crystal & functional & energy relative to the starting structure [eV] \\
\hline
Si: the Si(001) surface with 3 Al and 1 O added, structure 8f785a & PBEsol & -0.37 \\